Computed values

Compound & Symmetry & System & Method & Remark & Result \\
\hline
CaPd2InGa & P4/nmm & (100) surface, 6.5 Å film & HSEsol & - & calculated bandgap 0.00 eV \\
Al₃Ga₄InSe₈ & P3m1, no. 156 & - & HSE06+D3 & - & calculated widest DOS gap near the Fermi level E_F 1.905 eV; calculated HOMO-LUMO energy gap ΔE_HL 1.905 eV \\
Rh₈Ta & I4/mmm, no. 139 & - & r2SCAN meta-GGA & - & average volume per atom 14.2 Å3/atom \\
NiPt₂Fe & C2/m, no. 12 & - & HLE17 & - & near-Fermi-level density of states (DOS, window half-width ≈ 0.4 eV) 0.856 states/eV per atom; spin polarization near the Fermi level -69.19 %; largest single-site spin moment (m_max) 3.304 μ_B \\
Pt₅Se₂S₂ & Pc, no. 7 & - & PET-MAD-S 1.6 (machine-learned potential) & - & heat of formation -0.40 eV/atom \\
Mo2STe3 & Pmn21 & - & r²SCAN+rVV10 & - & B_0 41 GPa \\
Ni₆PdCo₅ & Cmmm, no. 65 & neutral cobalt-site vacancy (site 2 of 3), 36-atom cell, μ_i = μ_i(pure element) & BEEF-vdW & doubtful: it includes the strain energy of another functional's geometry & E_form 1.36 eV \\
(001)-oriented AgS₂ surface & Pa3̄, no. 205 & 6.1 Å slab & DFT (PBEsol) & - & surface energy γ 0.32 J/m^2 \\
BiCuSr & P6₃/mmc, no. 194 & - & HISS & - & calculated widest DOS gap near the Fermi level E_F 0.518 eV; calculated HOMO-LUMO energy gap ΔE_HL 0.518 eV \\
AlCo₃Fe₂ & P2/m, no. 10 & - & OFR2 & - & near-Fermi-level density of states (DOS, window half-width ≈ 0.4 eV) 0.420 states/eV per atom; spin polarization near the Fermi level -9.06 %; largest single-site spin moment (m_max) 2.838 μ_B \\
(112̄0)-oriented Hg₂Cd₂MgTe₅ surface & R3m, no. 160 & 4.6 Å slab & HSE06 hybrid DFT & - & electron affinity χ 3.26 eV \\
GaIn₃V & R3̄m, no. 166 & - & r2SCAN meta-GGA & - & near-Fermi-level density of states (DOS, window half-width ≈ 0.4 eV) 0.509 states/eV per atom; spin polarization near the Fermi level -42.92 %; largest single-site spin moment (m_max) 0.954 μ_B; ΔE_mix vs. Im3̄m VGa₄ and Im3̄m VIn₄ 11.40 meV per atom \\